DFT results

compound; symmetry; method; shear modulus [GPa]; Young's modulus [GPa]
BaPtSb; I41md; r²SCAN; 28; 74